DFT results

ordered Sn₁.₅Si₀.₅O₆P (P1, No. 1), gap: HSE06
functional: the Bethe-Salpeter equation (on r2SCAN's bands, from HSE06's gap)
energy of the lowest optically active exciton (with Eg from HSE06): 4.34 eV

Al₄MgB₂O₁₀ (P2₁/c, No. 14)
functional: r2SCAN meta-GGA
modulus of rigidity: 154 GPa
Young's modulus: 377 GPa

Ir₄ThNa₂Si₄ (I4/mmm, No. 139)
functional: r2SCAN meta-GGA
remark: the magnetic order is undecided
largest atom-resolved magnetic moment: 0.15 μB
magnetic polarization J: 0.06 T
spin polarization ratio at the Fermi energy (absolute value): 0.00 %
ferromagnetic stabilization energy relative to the lowest competing magnetic order: 3 meV per magnetic atom

ordered In₂Se₂.₅S₀.₅ (I4̄m2, No. 119), Ag interstitial
functional: r2SCAN+rVV10
remark: may include the filling of a band
single-atom silver binding energy in the host: 0.15 eV